{"formula": "La3Pt8Ge", "sg": "R3m", "xc": "r²SCAN", "unscreened plasma energy of free electrons [eV]": 2.87, "least unscreened plasma energy over polarisations [eV]": 2.81, "lowest plasmon [eV]": 12.02, "sunlight absorbed by an opaque piece [%]": 45, "daylight through a 10 nm film [%]": 20, "width of hyperbolic range [eV]": 0.00}
{"formula": "In5Sn4Bi2", "sg": "C2/m", "xc": "r²SCAN", "formation energy [eV per atom]": 0.09}
{"formula": "Ti4MnIr3", "sg": "I4/mmm", "xc": "r²SCAN", "unscreened plasma energy of free electrons [eV]": 3.80, "least unscreened plasma energy over polarisations [eV]": 3.48, "lowest plasmon [eV]": 13.46, "sunlight absorbed by an opaque piece [%]": 42, "daylight through a 10 nm film [%]": 11, "width of hyperbolic range [eV]": 0.00}
{"formula": "Ce2PuHf3N6", "sg": "C2/m", "xc": "r²SCAN", "electrons per atom (filled shells, Pu 5f)": 5.3, "band centre from the Fermi level (filled shells, Pu 5f) [eV]": -1.18, "electrons per atom (filled shells, Hf 5d)": 2.1, "band centre from the Fermi level (filled shells, Hf 5d) [eV]": -4.20, "electrons per atom (filled shells, N 2p)": 4.0, "band centre from the Fermi level (filled shells, N 2p) [eV]": -4.17}